DFT results

At the DFT (r2SCAN) level, perovskite KNiF3 shows a volume of 12.9 Å3/atom.
According to rev-vdW-DF2, H4S3Br2 (No. 5) has a volume of 20.0 Å3/atom.
According to DFT (r2SCAN), LuAuGe (No. 62) has a ρ_calc of 12.66 g/cc, a decomposition energy (negative if stable) of 33 meV/atom, a cohesive energy of 4.67 eV/atom and a density of states at the Fermi level of 0.12 per eV per atom.
At the r2SCAN+rVV10 level, Tl6SI4 (No. 128) shows a calculated minimum vertical gap between the valence and conduction bands of 1.75 eV. Experiment gives Tl6SI4 (P4/mnc) a band gap of 2.04 eV.